At the transition-state theory on r2SCAN+rVV10 level, the reaction Mo(CO)2(NO)* + H2 → Mo(CO)(NO)(H2)* + CO on methylated amorphous SiO2 (a model of SiOCH), with 2.8 Si-CH3 and 1.4 OH per nm², carrying the product of O-H* + Mo(MeCp)(CO)2(NO) → O-Mo(CO)2(NO)* + MeCpH (surface cell area 1.45 nm², p = 10 Pa) (remark: not checked against measurements; a lower path may exist; one patch of a glass that a learned potential made; the slab may have a lower form) shows a log10 of the net rate per site in s⁻¹, ignoring competing reactions (150 °C) of -19.4, a log10 of the net rate per site in s⁻¹, ignoring competing reactions (250 °C) of -15.0, a log10 of the net rate per site in s⁻¹, ignoring competing reactions (350 °C) of -12.0 and a log10 of the net rate per site in s⁻¹, ignoring competing reactions (450 °C) of -9.8.